## monoclinic Zr<sub>3</sub>SnO<sub>8</sub>(001) surface (P2), on: cation
r²SCAN results
NH<sub>3</sub> adsorption energy at a metal or metalloid cation site: -1.57 eV

## monoclinic CeHfO<sub>4</sub>(021) surface (C2/c), on: cation
r²SCAN results
NH<sub>3</sub> adsorption energy at a metal or metalloid cation site: -1.19 eV

## monoclinic Sr<sub>2</sub>Ti<sub>6</sub>O<sub>13</sub>(20-1) surface (C2/m)
r²SCAN+U results
NH<sub>3</sub> adsorption energy at a metal or metalloid cation site: -1.34 eV